* CdSe2 in P-421m: r2SCAN+rVV10 ΔE_f -0.40 eV atom⁻¹
* YPd4AgHg in I-4m2: r²SCAN ΔE_f -0.46 eV atom⁻¹
* CsKYSc8Zr5N16 in P2/m: r²SCAN ΔE_f -1.88 eV atom⁻¹
* NaBa4B3N6 in Im-3m: r2SCAN+rVV10 ΔE_f -1.23 eV atom⁻¹